Simulation summary

Q: What does PBEsol give for CaCoMnGe2 (I-4m2) (+0.5% biaxial strain in the (001) plane)?
A: The strain normal to the (001) plane is -0.480 %.

Task: estimate the HSE06 result for LaInSe2 (Pmn21).
Answer: density 6.357 g/cm³, mean distance to the nearest neighbour 2.852 Å, lattice constant a 4.417 Å, lattice constant b 8.028 Å, lattice constant c 6.065 Å and mean distance from the In site to its first shell of neighbours 2.640 Å

Q: What does r²SCAN give for AlMnMg (No. 47) (remark: doubtful)?
A: The volume is 19.7 Å³ per atom.

Task: estimate the HSE06+D3(BJ) result for TaSnS3Se (P3m1).
Answer: density of states within about 0.2 eV of the Fermi level 0.329 states/eV per atom

Task: estimate the r²SCAN result for Au2LaSrP2 (No. 164).
Answer: phonon-limited resistivity at 300 K 95.7 μΩ cm

Task: estimate the PBEsol result for MgCd2S2Se (Imm2).
Answer: lowest optical phonon at the zone centre (negative if imaginary) 48.57 cm⁻¹, mean electronic relative permittivity 5.774 and long-wavelength refractive index (mean over directions) 2.403

Q: What does LDA give for Ti2W2Ge3Si5 (No. 99)?
A: The formation energy is -0.35 eV per atom.

Q: What does PBEsol give for Zn4MgS5 (No. 119)?
A: The birefringence (extraordinary less ordinary index) is -0.027.

Task: estimate the HSE06 result for NiTa2 (No. 69).
Answer: density of states within about 0.2 eV of the Fermi level 0.701 states/eV per atom and mean Fermi velocity 4.759 10⁵ m/s

Task: estimate the DSH result for half-Heusler PtTiGe (uniaxially strained by +2% along [001], zero transverse strain).
Answer: calculated smallest direct gap 2.356 eV

Q: What does PBEsol give for Ni2ZrSc (No. 225)?
A: The volume is 15.6 Å³ per atom.

Q: What does r²SCAN give for GaMg2 (No. 129) (using the Mg2Si cell parameters)?
A: The mean distance to the nearest neighbour is 2.686 Å and the mean distance from the Ga site to its 9 nearest neighbours is 2.860 Å.

Task: estimate the HSE12 result for W2GaC (P63/mmc) (at 4.5 GPa) (remark: without LO-TO splitting).
Answer: highest zone-center phonon 684 cm⁻¹

Task: estimate the PET-OMat-S (machine-learned potential) result for In3Rh2 (No. 164) (under an applied pressure of 4 GPa).
Answer: volume 19.1 Å³ per atom

Q: What does HSE06 give for SrTi2Ir3 (P4/mmm)?
A: The formation energy is -0.75 eV per atom.

Q: What does MACE-MPA-0 (machine-learned potential) give for YLaAg2Se4 (No. 10)?
A: The bulk modulus is 50 GPa.